Computed values

compound	symmetry	functional	remark	Voigt-Reuss-Hill Poisson ratio ν$_{VRH}$
RbMg$_4$P$_2$Bi	P4/mmm, tetragonal	PBEsol	doubtful: two programs disagree under PBEsol	0.347